TiReO4 (I41md)
functional: a test of r²SCAN's magnetic order (no splitting calculated)
remark: not an altermagnet
HSE06-calculated average altermagnetic (AM) splitting of opposite-spin bands: 0.000 eV

K2CuFe2(SH)S3 (Aem2)
functional: a test of r²SCAN's magnetic order (no splitting calculated)
HSE06-calculated average altermagnetic (AM) splitting of opposite-spin bands: 0.000 eV

MoBr<sub>3</sub> (molybdenum tribromide) (R-3c, no. 167)
functional: a test of r²SCAN+U+rVV10's magnetic order (no splitting calculated)
remark: not an altermagnet
HSE06-calculated average altermagnetic (AM) splitting of opposite-spin bands: 0.000 eV

MnFe<sub>2</sub>F<sub>9</sub> (C2/c, no. 15)
functional: DFT-HSE06
HSE06-calculated average altermagnetic (AM) splitting of opposite-spin bands: 0.053 eV

CuO (cupric oxide) (P4<sub>2</sub>/mmc, no. 131)
functional: a test of r²SCAN+U+rVV10's magnetic order (no splitting calculated)
remark: not an altermagnet
HSE06-calculated average altermagnetic (AM) splitting of opposite-spin bands: 0.000 eV

Co<sub>2</sub>O(PO<sub>4</sub>) (P4<sub>1</sub>22, no. 91)
functional: a study of an altermagnet's splitting in HSE06 (with r²SCAN+U's k-mesh correction)
remark: from a coarse k-mesh
HSE06-calculated average altermagnetic (AM) splitting of opposite-spin bands: 0.082 eV

CoIBr (I212121)
functional: a study of an altermagnet's splitting in HSE06 (with r²SCAN+U's k-mesh correction)
remark: from a coarse k-mesh
HSE06-calculated average altermagnetic (AM) splitting of opposite-spin bands: 0.077 eV

Fe<sub>2</sub>TiO<sub>5</sub> (ferric titanate) (C2/c, no. 15)
functional: a test of r²SCAN+U's magnetic order (no splitting calculated)
remark: not an altermagnet
HSE06-calculated average altermagnetic (AM) splitting of opposite-spin bands: 0.000 eV

CuAl<sub>2</sub>O<sub>4</sub> (copper aluminate) (P4<sub>2</sub>/mcm, no. 132)
functional: a test of r²SCAN+U's magnetic order (no splitting calculated)
remark: not an altermagnet, but too close in energy to one to be ranked
HSE06-calculated average altermagnetic (AM) splitting of opposite-spin bands: 0.000 eV

NiAs<sub>2</sub>O<sub>6</sub> (P4<sub>2</sub>/mnm, no. 136)
functional: a test of r²SCAN+U's magnetic order (no splitting calculated)
remark: not an altermagnet
HSE06-calculated average altermagnetic (AM) splitting of opposite-spin bands: 0.000 eV

BiCrO<sub>4</sub> (I4<sub>1</sub>md, no. 109)
functional: a test of r²SCAN+U's magnetic order (no splitting calculated)
HSE06-calculated average altermagnetic (AM) splitting of opposite-spin bands: 0.000 eV

iron(II) molybdate (FeMoO4) (P2/c, no. 13)
functional: a test of r²SCAN+U's magnetic order (no splitting calculated)
remark: not an altermagnet
HSE06-calculated average altermagnetic (AM) splitting of opposite-spin bands: 0.000 eV

V<sub>3</sub>O<sub>4</sub> (I4<sub>1</sub>md, no. 109)
functional: a study of an altermagnet's splitting in HSE06 (with r²SCAN+U's k-mesh correction)
remark: from a coarse k-mesh
HSE06-calculated average altermagnetic (AM) splitting of opposite-spin bands: 0.083 eV

Nb<sub>2</sub>MoO<sub>6</sub> (P2/c, no. 13)
functional: a test of r²SCAN+U's magnetic order (no splitting calculated)
remark: not an altermagnet
HSE06-calculated average altermagnetic (AM) splitting of opposite-spin bands: 0.000 eV

Ti<sub>2</sub>VO<sub>6</sub> (Cc, no. 9)
functional: a test of r²SCAN+U's magnetic order (no splitting calculated)
remark: not an altermagnet
HSE06-calculated average altermagnetic (AM) splitting of opposite-spin bands: 0.000 eV

AlV2O4 (I41md)
functional: DFT-HSE06
HSE06-calculated average altermagnetic (AM) splitting of opposite-spin bands: 0.095 eV

Ba<sub>3</sub>Gd<sub>4</sub>O<sub>9</sub> (R32, no. 155)
functional: DFT-HSE06
HSE06-calculated average altermagnetic (AM) splitting of opposite-spin bands: 0.014 eV

CrGe2O6 (P42/mnm)
functional: a test of r²SCAN+U's magnetic order (no splitting calculated)
HSE06-calculated average altermagnetic (AM) splitting of opposite-spin bands: 0.000 eV

InOsO<sub>4</sub> (P2<sub>1</sub>/c, no. 14)
functional: DFT-HSE06
HSE06-calculated average altermagnetic (AM) splitting of opposite-spin bands: 0.071 eV

GdCu2O4 (C2/c)
functional: a test of r²SCAN+U's magnetic order (no splitting calculated)
remark: not an altermagnet, but too close in energy to one to be ranked
HSE06-calculated average altermagnetic (AM) splitting of opposite-spin bands: 0.000 eV

SnV<sub>2</sub>O<sub>5</sub> (C2/c, no. 15)
functional: a test of r²SCAN+U's magnetic order (no splitting calculated)
remark: not an altermagnet
HSE06-calculated average altermagnetic (AM) splitting of opposite-spin bands: 0.000 eV

NaCr<sub>3</sub>Se<sub>5</sub> (Cmcm, no. 63)
functional: a test of r²SCAN's magnetic order (no splitting calculated)
HSE06-calculated average altermagnetic (AM) splitting of opposite-spin bands: 0.000 eV

Yb<sub>2</sub>MnFeO<sub>6</sub> (P2<sub>1</sub>/c, no. 14)
functional: a test of r²SCAN's magnetic order (no splitting calculated)
remark: not an altermagnet
HSE06-calculated average altermagnetic (AM) splitting of opposite-spin bands: 0.000 eV

hexagonal FeSe (P63/mmc)
functional: a test of r²SCAN's magnetic order (no splitting calculated)
HSE06-calculated average altermagnetic (AM) splitting of opposite-spin bands: 0.000 eV

Ba4Mn2TaSbO11F (I4mm)
functional: a test of r²SCAN's magnetic order (no splitting calculated)
remark: not an altermagnet
HSE06-calculated average altermagnetic (AM) splitting of opposite-spin bands: 0.000 eV

CeCuSe<sub>2</sub> (P2<sub>1</sub>/c, no. 14)
functional: a test of r²SCAN's magnetic order (no splitting calculated)
remark: not an altermagnet, but too close in energy to one to be ranked
HSE06-calculated average altermagnetic (AM) splitting of opposite-spin bands: 0.000 eV

AgFe<sub>2</sub>F<sub>8</sub> (Pmna, no. 53)
functional: DFT-HSE06
HSE06-calculated average altermagnetic (AM) splitting of opposite-spin bands: 0.128 eV

Cu11V6O26 (P-1)
functional: a test of r²SCAN+U's magnetic order (no splitting calculated)
remark: not an altermagnet
HSE06-calculated average altermagnetic (AM) splitting of opposite-spin bands: 0.000 eV

NaCuVF<sub>7</sub> (C2/c, no. 15)
functional: DFT-HSE06
HSE06-calculated average altermagnetic (AM) splitting of opposite-spin bands: 0.054 eV

SrV<sub>2</sub>O<sub>5</sub> (C2/c, no. 15)
functional: a test of r²SCAN+U's magnetic order (no splitting calculated)
remark: not an altermagnet, but too close in energy to one to be ranked
HSE06-calculated average altermagnetic (AM) splitting of opposite-spin bands: 0.000 eV

Cu<sub>2</sub>As<sub>2</sub>O<sub>7</sub> (copper pyroarsenate) (Fdd2, no. 43)
functional: a study of an altermagnet's splitting in HSE06 (with r²SCAN+U's k-mesh correction)
remark: from a coarse k-mesh
HSE06-calculated average altermagnetic (AM) splitting of opposite-spin bands: 0.017 eV

Ba(VO)<sub>2</sub>(AsO<sub>4</sub>)<sub>2</sub> (Cc, no. 9)
functional: DFT-HSE06
remark: from a coarse k-mesh
HSE06-calculated average altermagnetic (AM) splitting of opposite-spin bands: 0.001 eV